PBEsol predicts that F7 K3 Mg2 (space group I4/mmm, tetragonal) (under biaxial strain of -1% in the (001) plane) has a CBM effective mass of 0.56 m_0.
r2SCAN+rVV10 predicts that C10H8I2F2N2Pt (space group P-1, triclinic) (at 0.5 GPa) (remark: doubtful) has a CBM effective mass of 2.02 m_0.